DFT results

sodium orthotitanate in P-1 by r2SCANh -> volume 13.8 Å³ per atom